DFT-r2SCAN run on Li31MnO8SeCl15 (Pm) finished: volume = 13.5 Å³/atom
DFT-r2SCAN run on Fe2Co3Al (P-3m1) finished: volume = 11.4 Å³/atom
r2SCAN+rVV10 run on InTh3Te2 (Cmcm) finished: volume = 30.8 Å³/atom
r2SCAN+rVV10 run on La3GaO6 (R-3), ISPIN = 1 finished: volume = 15.6 Å³/atom
DFT-r2SCAN run on LiEr3Ir2 (P-3m1) finished: volume = 19.7 Å³/atom
DFT-r2SCAN run on ScCo2Si2 (P4/nmm) finished: volume = 13.4 Å³/atom
r2SCAN+rVV10 run on Na16Hg3Te8 (P4/mmm) finished: volume = 29.5 Å³/atom
DFT-r2SCAN run on La2TbAu2As4 (Cm) finished: volume = 24.9 Å³/atom
r2SCAN+U run on LuBi3O6 (P2_1/m) finished: volume = 16.8 Å³/atom
r2SCAN+rVV10 run on BaTh3RuS3 (P4/mmm) finished: volume = 25.5 Å³/atom
DFT-r2SCAN run on AgPaO3 (Pnma) finished: volume = 14.7 Å³/atom
DFT-r2SCAN run on MoSb2O8 (P-1) finished: volume = 11.8 Å³/atom
DFT-r2SCAN run on KSrTiTaN4 (P4/nmm) finished: volume = 15.6 Å³/atom
r2SCAN+rVV10 run on InGe6Se8 (R-3) finished: volume = 25.2 Å³/atom
r2SCAN+rVV10 run on HgCd2SeS2 (Cmc21) finished: volume = 26.3 Å³/atom
DFT-r2SCAN run on marcasite-type FeP2 (Pnnm) finished: volume = 12.5 Å³/atom
DFT-r2SCAN run on BaCaZnGa2GeO8 (Pc) finished: volume = 14.0 Å³/atom
r2SCAN+rVV10 run on Na5TlC12(BH4)2 (P21/m) finished: volume = 11.4 Å³/atom
r2SCAN+rVV10 run on PtSc6Cl10 (P-1), ISPIN = 1 finished: volume = 23.4 Å³/atom
DFT-r2SCAN run on YHfBe2Si2 (P-3m1) finished: volume = 15.7 Å³/atom
r2SCAN+U+rVV10 run on TlFe(CO3)(SeO3) (R3) finished: volume = 13.7 Å³/atom
DFT-r2SCAN run on Ta2W2C3 (I4/mmm) finished: volume = 11.8 Å³/atom
DFT-r2SCAN run on NaLiRh5CuAu4In20 (Cm) finished: volume = 21.4 Å³/atom
r2SCAN+rVV10 run on Bi2Mn(TeO6)(SeO4)2 (P-31c) finished: volume = 13.9 Å³/atom